Nb₄Ni₃ [#191] by DFT-HSE06 (remark: without LO-TO splitting) → highest-frequency Γ mode without LO–TO splitting 338 cm^-1
MgCo4Ga3 [P4/mmm] by DFT-HSE06 (remark: without LO-TO splitting) → highest-frequency Γ mode without LO–TO splitting 367 cm^-1
TiAu₂Al [#123] by SevenNet-l3i5 (machine-learned potential) (remark: doubtful: it relaxed to a cell whose proportions differ from the given one's by over 8%; without LO-TO splitting) → highest-frequency Γ mode without LO–TO splitting 230 cm^-1
Si₂HCl₅ [#14] by r2SCAN+D3(BJ) (remark: without LO-TO splitting) → highest-frequency Γ mode without LO–TO splitting 2278 cm^-1